Computed values

Q: What does DFT-HSE06 give for F on O's site in HfZrO4 in Pc (on the O site with 1 Hf + 2 Zr neighbours at a mean 2.11 Å, net spin 0 μB at charge +1 and 1 μB at charge 0, in a metastable form at charge +1) (remark: from an extrapolated curve; such values missed their lab check)?
A: The energy released on relaxing charge state 0 from the equilibrium geometry of charge state +1 to its own is 0.81 eV and the Huang–Rhys factor in charge state 0, starting from the geometry of charge state +1 is 18.

Q: What does HSE06 on r2SCAN geometries give for an O atom (bonded to 1 In, 1 Ga and 2 Zn at 1.84 to 2.37 Å) in amorphous In-Ga-Zn-O (In:Ga:Zn = 2:3:1) (defect-free, quenched sample 6) (remark: such values missed their lab check; a learned potential made the glass)?
A: The oxygen-17 quadrupolar coupling C_Q is -3.05 MHz.